Calculated properties

With r2SCAN, we obtain for NaMgRuCl6 in P-31c, #163 an average net Bader charge per Na atom of 0.89 e, an average net Bader charge per Mg atom of 1.74 e, an average net Bader charge per Ru atom of 1.24 e and an average net Bader charge per Cl atom of -0.64 e.